DFT results

| crystal | system | theory | remark | result |
|---|---|---|---|---|
| clean, 2×1-reconstructed (001) face of silicon | band of the Si-H stretch of SiH bonded to Ge and two Si (one mode per cell) at the reacting site after the step SiH2Cl2(g) → SiHCl2* + H* (at the two atoms of one dimer (bare Si and bare Ge)), simulation cell of 2.4 nm² | r2SCAN+rVV10 | not checked against measurements; the product may have lower forms | IR band intensity per simulation cell (electric field along the surface normal) 8.4 km/mol |
| Si₀.₅Ge₀.₅(100), with OH on each dimer's Si and H on its Ge, on alternate sides of the row | band of the antisymmetric C-H stretch of CH3 bonded to N (the higher in wavenumber of 2 such; 3 modes per cell) at the reacting site after the step O-H* + Hf(NMe2)4 → O-Hf(NMe2)3* + HNMe2, simulation cell of 1.2 nm² | rev-vdW-DF2 | not checked against measurements; one random arrangement of the alloy; the product may have lower forms | IR band intensity per simulation cell (electric field along the surface normal) 6.1 km/mol |
| β-Si₃N₄(0001) with NH₂ and NH coverages of 6.0 and 6.0 nm⁻² | band of the Si-N stretch of NH2 bonded to Si (mixed with the motion of the slab's own bonds; 5 modes per cell) at the reacting site before the step N-H* + Hf(NMe2)4 → N-Hf(NMe2)3* + HNMe2, simulation cell of 1.5 nm² | DFT-PBEsol | not checked against measurements; rough, from few k-points | IR intensity per cell summed over both in-plane directions 430 km/mol |
| α-cristobalite SiO₂(101) with a single-silanol density of 4.9 nm⁻² | band of the antisymmetric Si-O stretch of O bonded to two Si (one mode per cell) at the reacting site after the step Si-O-H* + HfCl4 → Si-O-HfCl3* + HCl (earlier: SiCl4 binds at O-H and loses Cl as HCl, then H2O replaces the grafted group's Cl with OH, releasing HCl (three times)), simulation cell of 1.6 nm² | r2SCAN+rVV10 | not checked against measurements; the product may have lower forms | IR band intensity per simulation cell (electric field along the surface normal) 270 km/mol |
| amorphous InGaZnO₄ with 6.9 OH/nm² | band of the C-C stretch of CH3 bonded to C (mixed with the rock of CH3 bonded to C; skeletal bend at C bonded to three C and N; the highest in wavenumber of 3 such; 2 modes per cell) at the reacting site before the step O-H* + O-SiH2(NHtBu)* → (O)2SiH2* + tBuNH2 (earlier: SiH2(NHtBu)2 binds at O-H and loses NHtBu as tBuNH2), simulation cell of 1.2 nm² | rev-vdW-DF2 | not checked against measurements; one small patch, and a learned potential made the glass | IR band intensity per simulation cell (electric field along the surface normal) 17 km/mol |
| Ge(100)-(2×1), with one SH and one H on each dimer, and every SH on the same side of the row | band of the torsion of SH bonded to Ge (one mode per cell) at the reacting site before the step S-H* + HfCl4 → S-HfCl3* + HCl, 1.3 nm² cell | r2SCAN+rVV10 | not checked against measurements | IR band intensity per simulation cell (electric field along the surface normal) 1.0 km/mol |
| bare molybdenum (110) substrate | band of the C-H stretch of CH3 bonded to Al and Mo (the higher in wavenumber of 2 such; one mode per cell) at the reacting site after the step AlMe3 → AlMe2* + Me*, simulation cell of 1.1 nm² | DFT-PBEsol | not checked against measurements; the product may have lower forms | IR band intensity per simulation cell (electric field along the surface normal) 1.6 km/mol |
| Ru(0001), with a quarter layer of O in hcp hollows (2×2) | band of the umbrella of CH3 bonded to N (mixed with the antisymmetric deformation of CH3 bonded to N; 8 modes per cell) at the reacting site after the step Ti(NMe2)4 → Ti(NMe2)3* + NMe2*, 1.0 nm² cell | rev-vdW-DF2 | not checked against measurements; the product may have lower forms | IR band intensity per simulation cell (electric field along the surface normal) 1.3 km/mol |
| bare iridium (111) substrate | band of the bend of CH bonded to two C and Pt (mixed with the bend of CH bonded to two C and Ir; C-C stretch of CH bonded to two C and Pt; the 2nd highest in wavenumber of 4 such; one mode per cell) at the reacting site after the step Pt(MeCp)Me3 → Pt(MeCp)Me2* + Me*, simulation cell of 1.0 nm² | DFT-PBEsol | not checked against measurements; other bonds also changed, which the equation doesn't show; the product may have lower forms | IR band intensity per simulation cell (electric field along the surface normal) 0.0 km/mol |
| bare GaN(10-10) surface | band of the antisymmetric C-H stretch of CH3 bonded to Si (the 2nd highest in wavenumber of 3 such; 2 modes per cell) at the reacting site after the step SiMe3(NMe2) → SiMe3* + NMe2*, simulation cell of 1.0 nm² | DFT-PBEsol | not checked against measurements; the product may have lower forms; rough, from few k-points | IR intensity per cell summed over both in-plane directions 11 km/mol |
| bare rhodium (111) substrate | band of the C-C stretch of CH bonded to two C and Rh (mixed with the skeletal bend at Rh bonded to two C and 9 Rh; the 2nd highest in wavenumber of 3 such; one mode per cell) at the reacting site after the step RuCp2 → Ru(C5H5)* + C5H5*, simulation cell of 1.0 nm² | r2SCAN+rVV10 | not checked against measurements; the product may have lower forms | IR band intensity per simulation cell (electric field along the surface normal) 0.7 km/mol |
| hydroxylated monoclinic HfO₂(-111) slab carrying 2.3 bridging and 2.3 terminal OH groups per square nanometer | band of the wag of CH2 bonded to C and Si (mixed with the rock of CH3 bonded to C; one mode per cell) at the reacting site after the step O-H* + Si(nPr)Cl3 → O-Si(nPr)Cl2* + HCl, simulation cell of 1.3 nm² | rev-vdW-DF2 | not checked against measurements; the product may have lower forms | IR band intensity per simulation cell (electric field along the surface normal) 0.4 km/mol |
| H/4H-SiC(0001) (1 ML, Si on-top sites) | band of the symmetric C-H stretch of CH3 bonded to N (6 modes per cell) at the reacting site after the step Si-H* + Hf(NMe2)4 → Si-Hf(NMe2)3* + HNMe2, simulation cell of 1.0 nm² | DFT-PBEsol | not checked against measurements; the product may have lower forms | IR band intensity per simulation cell (electric field along the surface normal) 46 km/mol |
| bare cobalt (0001) substrate | band of the Mo-O stretch of O bonded to Co and Mo (one mode per cell) at the reacting site after the step MoO2Cl2 → MoO2Cl* + Cl*, simulation cell of 0.8 nm² | rev-vdW-DF2 | not checked against measurements; the product may have lower forms | IR band intensity per simulation cell (electric field along the surface normal) 1.7 km/mol |
| bare TiN(100) surface | band of the C-H stretch of CH3 bonded to Si (2 modes per cell) at the reacting site after the step SiMe3Cl → SiMe3* + Cl*, simulation cell of 1.2 nm² | rev-vdW-DF2 | not checked against measurements; the product may have lower forms | IR band intensity per simulation cell (electric field along the surface normal) 6.0 km/mol |
| zinc-blende ZnS(110), with one H2S for each top Zn, a third of them split into SH and H | band of the wag of SH2 bonded to Zn (mixed with the rock of SH2 bonded to Zn; the lower in wavenumber of 2 such; one mode per cell) at the reacting site after the step S-H* + SiMe3(NMe2) → S-SiMe3* + HNMe2, 1.2 nm² cell | rev-vdW-DF2 | not checked against measurements; the product may have lower forms | IR band intensity per simulation cell (electric field along the surface normal) 0.2 km/mol |